Computed values

- Tl2PbBr4 in C2/m: HSE06 theoretical band gap 2.98 eV